First-principles data

Q: What does HSE06 on r2SCAN+rVV10 geometries give for a free-standing (101) film of 3 cation layers cut from rutile (P42/mnm) TiO2 (bare) (remark: not checked against measurements; these methods wrongly put other TiO2 phases below rutile)?
A: The energy relative to the bulk rutile (P42/mnm) phase is 664.4 meV per cation.